SevenNet-l3i5 (machine-learned potential) predicts that V4SiTe8 (#216) has a volume per atom of 26.5 Å3/atom. DFT-PBEsol gives MgLa2SnO6 (#148) a volume per atom of 12.8 Å3/atom. PBEsol+U predicts that CsLiZnSe2 (#119) has a volume per atom of 24.8 Å3/atom. DFT-PBEsol predicts that In2GaSbAs2 (#44) has a volume per atom of 28.2 Å3/atom. DFT-PBEsol predicts that MgSnO2 (I4mm) has a volume per atom of 17.0 Å3/atom. DFT-HSE06 gives La3Zn2Ga (#123) a volume per atom of 27.0 Å3/atom. DFT-r2SCAN gives La2Zn3InAl4 (#38) a volume per atom of 20.8 Å3/atom. AM05 predicts that ordered Mg0.6Zn0.4S0.6Se0.4 (#160) (at a pressure of 3 GPa) has a volume per atom of 21.7 Å3/atom. DFT-r2SCAN gives Hf3ZrO8 (P1) a volume per atom of 11.6 Å3/atom. Tersoff (force field) predicts that ordered Si0.5Ge0.5 (#51) has a volume per atom of 21.3 Å3/atom. rev-vdW-DF2 gives LaScNi2Sn2 (P-3m1) (at 3 GPa) a volume per atom of 20.1 Å3/atom. DFT-r2SCAN predicts that Ba2CuAgN (#123) has a volume per atom of 24.8 Å3/atom. r2SCAN+SOC gives Cs2ZnF5 (P4/mmm) (-1% biaxial strain in the (001) plane) a volume per atom of 21.1 Å3/atom. DFT-r2SCAN predicts that Ta4Rh3Au (#139) has a volume per atom of 15.9 Å3/atom. PET-OMat-S+D3(BJ) (machine-learned potential) predicts that antiperovskite Sr3NSb has a volume per atom of 27.4 Å3/atom. DFT-HSE06 gives CuAlSSe (#24) a volume per atom of 20.2 Å3/atom.